Calculated properties

| Compound | Space group | System | observed | Functional | Remark | Result |
|---|---|---|---|---|---|---|
| PtAl2 | I4/mmm | under +1% of biaxial strain in the (001) plane | - | DFT (LDA) | - | DOS within ~0.4 eV of E<sub>F</sub> 0.404 states/eV per atom |
| boron nitride (BN) | P-6m2 | atomically thin sheet, 4-layer | - | DFT (LDA) | - | cleavage energy E<sub>cl</sub> 0.2 J/m² |
| HfSSe | P3m1 | sheet, 1 layer | - | PBE+D3(BJ) | - | mean nearest-neighbour distance 2.584 angstrom; geometric thickness (center to center of the outermost atoms) 3.032 angstrom; unit-cell edge length a 3.669 angstrom |
| 3C-SiC | F-43m | (110) surface, 12.4 Å film, hydrogen-capped | - | DFT (LDA) | doubtful: it includes the strain energy of another functional's geometry | γ (relative to bulk and molecular H<sub>2</sub>) -0.180 J/m² |
| corundum-type indium(III) oxide(0001) surface | - | 9.8-Å-thick slab | bulk In2O3 (corundum type, R-3c): band gap = 3.0 eV (approximate) | PBE0@PBE | - | calculated band gap 3.4 eV |
| silver subfluoride (Ag<sub>2</sub>F) | P-3m1 | (11-20)-oriented surface, 4.3-Å-thick slab | - | DFT (r2SCAN) | - | workfunction 4.2 eV |
| CdHgSeTe(11-20) surface | R3m | 8.9-Å-thick slab | - | rev-vdW-DF2 | - | VBM depth below vacuum 5.3 eV |
| FeTe2 | - | (010) film, about 9 Å thick, with S for the outermost Te | - | DFT (LDA) | - | DOS within ~0.2 eV of E<sub>F</sub> 0.687 states/eV per atom; maximum site-projected spin moment 0.001 μ_B |
| L10 PdPt(110) surface | - | 5.8-Å-thick slab | - | DFT (r2SCAN) | - | mean nearest-neighbour distance 2.718 angstrom; vertical distance between the film's topmost and bottommost nuclei 4.050 angstrom; minimum atomic pair distance r<sub>min</sub> 2.686 angstrom |
| Pb<sub>2</sub>TeS(11-20) surface | R-3m | 8.9-Å-thick slab | - | DFT-PBE | - | calculated band gap 1.2 eV |
| NaLiC2 | C2 | Ba substituting for Na (14-fold site), 1 in 6 | - | PBE0 | - | calculated largest gap near E<sub>F</sub> 3.807 eV; calculated E<sub>gap</sub> (HOMO-LUMO) 0.633 eV; total spin moment per cell 0.999 μ_B; maximum site-projected spin moment 0.145 μ_B |
| AgIn<sub>2</sub> | - | thin film exposing the (101) face, thickness: approx. 9 Å | - | DFT (LDA) | - | workfunction 4.3 eV |
| TiGeSi | C2/c | (001) surface, 4.4 Å film | - | DFT (r2SCAN) | - | DOS within ~0.2 eV of E<sub>F</sub> 0.595 states/eV per atom |
| GaAlNAs | P3m1 | - | - | DFT-PBEsol | - | unit-cell edge length a 3.565 angstrom; c 5.991 angstrom; theoretical density 4.675 g/cm³; mean nearest-neighbour distance 2.060 angstrom; minimum atomic pair distance r<sub>min</sub> 1.881 angstrom |
| CaPd2As2 | I4/mmm | (100) surface, 6.4 Å film | - | DFT (r2SCAN) | - | E<sub>surf</sub> 0.9 J/m² |
| In<sub>4</sub>Sb<sub>3</sub>N | P-43m | - | - | MACE-MPA-0 (machine-learned potential) | - | mean atomic volume 30 Å³/atom |
| magnesium orthogermanate (Mg<sub>2</sub>GeO<sub>4</sub>) | P-3m1 | phosphorus incorporated on the oxygen sublattice (site 1 of 2), sublattice concentration 1/16 | - | PBE+D3(BJ) | - | total spin moment per cell 1 μ_B; maximum site-projected spin moment 0.255 μ_B |
| RbCu4S3 | P4/mmm | neutral S interstitial, 32-atom cell | - | DFT-PBEsol | doubtful | DOS within ~0.4 eV of E<sub>F</sub> 0.395 states/eV per atom |
| SrCa<sub>2</sub>F<sub>6</sub> | I4/mmm | indium incorporated on the calcium sublattice, 25% In doping | - | PBEsol+D3 | doubtful | total spin moment per cell 0.371 μ_B; maximum site-projected spin moment 0.127 μ_B |
| PdS2 | Pbca | (010) surface, 5.6 Å film | - | DFT (LDA) | - | E<sub>surf</sub> 0.6 J/m² |
| TaNbAs<sub>2</sub>SbP | Cm | - | - | DFT-PBEsol | - | heat of formation -0.5 eV atom⁻¹ |
| Li<sub>2</sub>AgSb | Cmcm | germanium incorporated on the antimony sublattice, sublattice concentration 1/8 | - | WC | doubtful: it includes the strain energy of another functional's geometry | substitutional energy 1.0 eV |
| rubidium molybdate (Rb<sub>2</sub>MoO<sub>4</sub>) | P-1 | tungsten incorporated on the molybdenum sublattice, sublattice concentration 1/4 | - | optB88-vdW | - | calculated largest gap near E<sub>F</sub> 4.374 eV; calculated E<sub>gap</sub> (HOMO-LUMO) 4.374 eV |
| CoAl | C2/m | (010) surface, 7.7 Å film | - | DFT-PBE | - | mean nearest-neighbour distance 2.440 angstrom; vertical distance between the film's topmost and bottommost nuclei 5.990 angstrom; minimum atomic pair distance r<sub>min</sub> 2.421 angstrom |
| ZrTi<sub>2</sub>N<sub>3</sub>(10-10) surface | P-3m1 | 8.0-Å-thick slab | - | r²SCAN+rVV10 | - | workfunction 4.1 eV |
| CoNi2Si6 | P-3m1 | - | - | DFT-PBEsol | - | unit-cell edge length a 3.765 angstrom; c 9.329 angstrom; theoretical density 5.000 g/cm³; mean nearest-neighbour distance 2.292 angstrom; minimum atomic pair distance r<sub>min</sub> 2.269 angstrom |
| Sc<sub>2</sub>GeSiO<sub>7</sub> | Cm | - | - | DFT (r2SCAN) | - | mean atomic volume 12 Å³/atom |
| TaWS<sub>4</sub> | P-6m2 | neutral vacancy on the tungsten sublattice, 24-atom simulation cell, with respect to the elemental phases | - | PBE+D3(BJ) | - | defect formation enthalpy ΔH<sub>f</sub> 6.3 eV |
| RuFe | Pm-3m | - | - | vdW-DF-cx | - | net magnetic moment μ 1.5 μB/atom |
| LaRh2B2C | I4/mmm | - | - | DFT (r2SCAN) | - | DOS within ~0.2 eV of E<sub>F</sub> 0.327 states/eV per atom |
| TaNbRu<sub>2</sub> | P4/mmm | - | - | DFT-PBEsol | - | θ<sub>D</sub> from elastic constants 360.7 K |
| GeSiO<sub>4</sub>(010) surface | P2<sub>1</sub>/c | 6.5-Å-thick slab | - | DFT-PBEsol | - | mean nearest-neighbour distance 1.762 angstrom; vertical distance between the film's topmost and bottommost nuclei 6.199 angstrom; minimum atomic pair distance r<sub>min</sub> 1.706 angstrom |